With DFT-HSE06, we obtain for the Al-vacancy pair (Al_{Si}–V_{N}) in β-silicon nitride (charge +1, spin 1/2, on the N site with 3 Si at a mean 1.73 Å, about Cs symmetry, nucleus: N with 3 Si at 1.69 to 1.76 Å, 1.69 Å from the atom with the most spin) (remark: this charge is never the stable one) a ¹⁴N HFC principal value Aii (lowest in magnitude) of 14.2 MHz, a ¹⁴N principal hyperfine coupling constant (middle by magnitude) of 14.4 MHz, a ¹⁴N hyperfine A-tensor eigenvalue with the largest absolute value of 23.8 MHz and a core contribution to A_iso(¹⁴N) of -2.83 MHz.